First-principles data

With ωB97M-V/SMD//B3LYP-D4, we obtain for the first intermediate in the aqueous cleavage of the Si-N bond of Si(NH2)(OH)2-NHSiH3 (a cluster model of silicon nitride) by F⁻ (3 further explicit waters, etchant at 1 mol/L, associative path; at this point: adduct) a Si–N(leaving group) Wiberg bond index of 0.73, a central Si atomic charge (IAO) of 1.82 e, an intrinsic atomic orbital (IAO) charge of the departing nitrogen of -1.19 e and a Wiberg bond order (WBO) of the new silicon–fluorine bond of 0.42.
With PBEsol, we obtain for ferroelectric orthorhombic (Pca2_1) HfO2 with 3.12% uncompensated oxygen vacancies (per O site) ((001) film, ε_biaxial = 0%, Hf32O62 per cell) (remark: not checked against measurements) a theoretical band gap Eg (counting any defect levels) of 1.3 eV.